DFT results

With r²SCAN, we obtain for SrPd2Ag (R-3m, rhombohedral) (remark: metallic, and in good metals electrons carry most of the heat) a bulk over shear modulus of 2.71, a longitudinal sound speed of 4.01 km/s, a transverse sound speed of 1.99 km/s, a mean sound speed of 2.24 km/s, a Debye temperature of 244 K and a minimum lattice thermal conductivity of 0.60 W/(m K).

With HSE06, we obtain for Ba3Fe2RuO9 (P63mc, hexagonal) a sizes of the largest moments within atomic spheres (Fe) of 3.90 μB, a sizes of the largest moments within atomic spheres (Ru) of 1.24 μB and a sizes of the largest moments within atomic spheres (O) of 0.17 μB.

With HSE06, we obtain for KHgNiCl6 (C2, monoclinic) a calculated band gap of 0.56 eV.

Calculations on Ra2U2O7 (Imma) with r2SCAN+U yield an energy of formation of -3.47 eV/atom.

With r²SCAN, we obtain for ZrPtCu4 (F-43m, cubic) a bulk modulus of 184 GPa.

With r²SCAN, we obtain for Mn6Zn2CN (P4/mmm, tetragonal) an electrons per atom (filled shells, N 2p) of 4.4 and a band centre from the Fermi level (filled shells, N 2p) of -6.29 eV.

Calculations on Li2BaSiSe4 (I-42m, tetragonal) with r2SCAN+rVV10 yield a field gradient Vzz (Li) of 0.157 ×10²¹ V/m², a field gradient's asymmetry (Li) of 0.00, a quadrupole coupling size (Li) of 0.152 MHz, a highest NQR line (Li) of 0.076 MHz, a field gradient Vzz (Ba) of -2.11 ×10²¹ V/m² and a field gradient's asymmetry (Ba) of 0.00.

Calculations on C10H8O2 (P-1, triclinic) with r2SCAN+rVV10 yield a distance to the next valence band of 0.00 eV.

With r²SCAN, we obtain for Sc3Fe (Pnma) a states at the Fermi level of 0.55 per eV per atom.

Calculations on ScCu9In2 (R-3m, rhombohedral) with r²SCAN yield an absorption of a small sphere in water (400 to 700 nm) of 17 μm²/μm³ and an absorption of a small sphere in water (700 to 1350 nm) of 3.6 μm²/μm³.

Calculations on LaAu11Ga (C2/m, monoclinic) with r²SCAN yield an electrons per atom (filled shells, Ga 4s) of 1.3, a band centre from the Fermi level (filled shells, Ga 4s) of -7.30 eV, an electrons per atom (filled shells, Ga 4p) of 2.5 and a band centre from the Fermi level (filled shells, Ga 4p) of -4.26 eV.

With r²SCAN, we obtain for Ru-99 Mossbauer data on HfRuAl5 (P4/mmm, tetragonal) an isomer shift against Ru metal (Ru) of -0.21 mm/s, a quadrupole coupling (Ru) of 0.04 mm/s, a field gradient Vzz (Ru) of 0.56 ×10²¹ V/m² and a field gradient's asymmetry (Ru) of 0.00.